Computed values

r2SCAN predicts that ZnGa5Sn [P4/mmm] has a number of 5s electrons per tin atom in filled states of 1.4, a centre of gravity of the occupied Sn 5s states with respect to the Fermi energy of -6.64 eV, a number of 5p electrons per tin atom in filled states of 2.3 and a centre of gravity of the occupied Sn 5p states with respect to the Fermi energy of -3.44 eV.